Computed values

Crystal & System & Functional & Remark & κ$_{lat}$ at 300 K with the defect modeled as a pure force-constant perturbation [W/(m K)] \\
\hline
4H-CSi & $\mathrm{Ga_{Si}}$, 4H polytype, Si(h) site, q = -1, no phonon-carrier scattering, defect concentration 1×10²⁰ cm⁻³, directionally averaged & HSE06 (partly with r2SCAN force constants) + T-matrix and Boltzmann transport & the same calculation in r2SCAN missed its lab check on dopants that give free carriers; the defect's scattering is probably a little low; from a small supercell, whose images affect the defect strongly & 403 \\